Simulation summary

With GGA-PBE, we obtain for BaCa2Sn2Sr in Pmn2_1, No. 31 (remark: doubtful: it includes the strain energy of another functional's geometry) a ΔEf of -0.7 eV per atom.